First-principles data

## α-quartz SiO₂, Ir replacing Si, M_tot = 1 μ_B at q = +2, M_tot = 0 μ_B at q = +1
HSE06 results
remark: such values missed their lab check
0 K emission peak width (FWHM) for capture of a CBM electron by the +2 charge state: 0.55 eV

## Si substituting for Co at the coincidence interface of B20 CoSi(001) with two sheets of graphene, most stable site, one antisite atom per 0.77 nm², matched at 4:15 surface cells, rotated by 15°, graphene strained by 0.8% and -3%
r²SCAN+rVV10 results
remark: an idealized interface, with no sites tried inside the graphene; may not be fully relaxed; the host has moments that may be an artifact; the interface was relaxed in a higher electronic state
nearest-neighbour Si-Si distance of the antisite atom: 2.35 Å
distance from the Si antisite atom to the nearest Co atom: 2.43 Å
Si antisite Bader charge: -0.10 e
Voronoi atomic volume of the antisite Si atom: 15.9 Å³

## vacant O site with 2 hydrogen atoms introduced, located close to where amorphous Al₂O₃ meets the (001) face of bixbyite In₂O₃, depth into In₂O₃ (bixbyite) from interface 1: 7.3 Å
HSE06 results
remark: one site in one model; the passivant doesn't stay bonded at the defect
net spin magnetic moment in charge state +3: 1 μB
max. Hirshfeld spin per atom (In, q = +3): 0.10 μB

## ZnO, N replacing O
r²SCAN with HSE06 band edges results
remark: such peaks were too low in GaN; this method missed its lab check on levels
vertical emission energy for radiative hole capture by the -1 state: 1.15 eV

## Mg–Ti pair (neutral atoms, isolated), vs. Ecm, classical scattering on the repulsive part of V(r), lowest state found
scalar-relativistic ωB97M-V results
remark: not checked against measurements
momentum transfer cross-section σmt at a collision energy of 100 eV: 3.10 Å²
momentum transfer cross-section σmt at a collision energy of 300 eV: 1.63 Å²
momentum transfer cross-section σmt at a collision energy of 1000 eV: 0.725 Å²
momentum transfer cross-section σmt at a collision energy of 3000 eV: 0.321 Å²

## initially clean asymmetric-dimer Si(100)-p(2×2) with F added to a coverage of 3.4 × 10¹⁴ atoms/cm², recoil ejection of SiF from the surface, single trajectory, recoil energy 8.549 eV, whole SiF group kicked along the outward surface normal, 3 Si–Si bonds to the surface, group's Si atom 1.52 Å below the topmost atom, 1.18 nm² cell, 0 K
r²SCAN molecular dynamics results
greatest atomic displacement in the substrate at the instant the recoiling SiF escapes: 1.53 Å

## AlMe2Cl adsorbed on bare CoSi2(111), ending in a Si-Co-Si trilayer, molecularly adsorbed at 0.91 per nm²
vdW-DF2 results
remark: at best metastable, as a reacted form is lower in r2SCAN+rVV10
d_min(Cl_ads-Si_surf): 2.34 Å

## antipolar Pbca ZrO₂ co-doped with 12.5% Gd and 6.25% Ti on the cation sublattice and charge-compensated by 3.12% vacancies on the O sublattice, cell and ions relaxed to zero stress, single Zr₂₆Gd₄Ti₂O₆₂ SQS cell
HSE06 on r²SCAN+rVV10 geometries results
remark: not checked against measurements; the polar phase is strongly distorted; 4f levels left out
energy of the highest filled state with respect to the polar Pca2_1 phase's, with the anions as the alignment reference: -0.05 eV
CBM relative to the polar Pca21 phase's CBM, anion-aligned: -0.16 eV

## amorphous In-Ga-Zn oxide (In:Ga:Zn = 3:1:1), O atom (bonded to 2 In and 1 Ga; 3.95 Å from the defect) at an O vacancy holding two H (charge +2; as one H on metal and a hydroxyl; the missing O was bonded to 3 In and 1 Ga; nearest metals Ga at 1.7 Å, In at 2.3 Å, In at 2.6 Å, In at 2.9 Å and In at 3.3 Å)
HSE06 on r²SCAN geometries results
remark: such values missed their lab check; a learned potential made the glass
¹⁷O quadrupolar coupling constant C_Q: 5.43 MHz

## N in a subsurface interstitial site of stepped Mo(321), 1.8 × 10¹⁴ N atoms/cm², most stable position down to a depth of 2.15 Å
rev-vdW-DF2 results
maximum displacement of the host atoms: 0.60 Å
elastic strain energy stored in the host lattice: 1.25 eV

## HfGa (#57), crystal structure from r²SCAN, lattice constants ordered c < b < a
r²SCAN + Boltzmann transport with a constant mean free path results
remark: this method missed its lab check; so anisotropic that a polycrystal's value can lie far from the mean
Hall carrier density at 295 K from the absolute value of the average Hall coefficient: 1.38 ×10²² cm⁻³
Hall-effect mobility at 295 K per nm of carrier mean free path: 1.52 cm²/(V s)

## a-InGaZnO₄ (low density, 4.75 g/cc), O atom (neighbours Zn at 1.99 Å (which has 4 O), Zn at 2.12 Å (4 O), In at 2.13 Å (3 O), In at 2.19 Å (5 O); 2.62 Å from the defect) at an O vacancy (charge +1; the missing O was bonded to 3 In and 1 Ga; nearest metals In at 2.3 Å, Ga at 2.3 Å, In at 2.4 Å, In at 2.5 Å and In at 3.6 Å)
HSE06 on r²SCAN geometries results
remark: a learned potential made the glass; this form is never the stable one in HSE06
s contribution to the local spin moment in the PAW sphere: 0.005 electrons
p-orbital spin population in the atom's PAW sphere: 0.050 electrons

## 2H-MoS₂, Zr replacing Mo
G0W0@r²SCAN + r²SCAN+rVV10 relaxation energies results
remark: less sure for a partly filled d or f shell; not converged with the cell's size; not checked against measurements
transition level ε(0/-) measured from the VBM: 0.30 eV
transition level ε(-/2-) measured from the VBM: 0.74 eV

## gas-phase diatomic LiBr dissociating to Li + Br
PBE0-D3(BJ)//ωB97X-D3(BJ) results
remark: not checked against measurements
bond dissociation energy at 0 K: 4.06 eV

## the gas-phase dissociative ionization e⁻ + Al(nPr)Cl2 → Al(nPr)Cl⁺ + Cl + 2 e⁻
ωB97M-V//ωB97X-D3(BJ) results
remark: not checked against measurements
thermodynamic threshold energy at 0 K: 11.59 eV

## an adlayer of dmap on Ni/Si-terminated NiSi(111), 1.16 nm² cell, dmap: 1-dimethylamino-2-propoxide
optB88-vdW//rev-vdW-DF2 results
remark: not checked against measurements
ΔEf per adsorbate at θ = 0.9 nm⁻² (ref. CH₄(g), H₂O(g), NH₃(g), H₂(g)): 2.22 eV
ΔEf per adsorbate at θ = 1.7 nm⁻² (ref. CH₄(g), H₂O(g), NH₃(g), H₂(g)): 2.32 eV
ΔEf per adsorbate at θ = 2.6 nm⁻² (ref. CH₄(g), H₂O(g), NH₃(g), H₂(g)): 2.49 eV
ΔEf per adsorbate at θ = 3.5 nm⁻² (ref. CH₄(g), H₂O(g), NH₃(g), H₂(g)): 2.78 eV
ΔEf per adsorbate at θ = 4.3 nm⁻² (ref. CH₄(g), H₂O(g), NH₃(g), H₂(g)): 3.18 eV